First-principles data

compound & symmetry & case & theory & remark & surface energy [J/m2] \\
\hline
Ag3Cu7 & P4mm & (110) surface, 7.7 Å film & MACE-MPA-0 (machine-learned potential) & - & 1.07 \\
La2Sb & P4/nmm & (101) surface, 4.1 Å film & r2SCAN+SOC & doubtful: it includes the strain energy of another functional's geometry & 0.94 \\
Mn3Sn & P63/mmc & (0001) surface, 4.2 Å film & DFT (r2SCAN) & doubtful: it includes the strain energy of another functional's geometry & 0.90 \\
Y2Rh2Au & P4/mbm & (101) surface, 10.1 Å film & DFT (r2SCAN) & - & 1.43 \\
RbErO2 & R-3m & (11-20) surface, 3.4 Å film & DFT-PBEsol & - & 0.74 \\
Mg6SSe5 & C2/m & (010) surface, 5.7 Å film & DFT (r2SCAN) & - & 0.92 \\
orthorhombic MgZrN2 & Pnma & (100)-oriented surface, film 9.6 angstroms in thickness & PET-OMat-S (machine-learned potential) & - & 1.34 \\
monoclinic InAl3As3Sb & Cm & (010)-oriented surface, film 6.3 angstroms in thickness & DFT (LDA) & doubtful: it includes the strain energy of another functional's geometry & 0.81 \\
tetragonal CrNiN2 & I-42d & (110)-oriented surface, film 4.5 angstroms in thickness & SevenNet-l3i5 (machine-learned potential) & - & 1.11 \\
hexagonal Nb4B2SnGe & P-6m2 & (11-20)-oriented surface, film 8.2 angstroms in thickness & HISS & doubtful: it includes the strain energy of another functional's geometry & 2.66 \\
TiNb2N3 & P-6m2 & (11-20) surface, 7.3 Å film & DFT (r2SCAN) & - & 2.89 \\
LiP & P21/c & (010) surface, 7.4 Å film & r2SCAN+rVV10 & - & 0.89 \\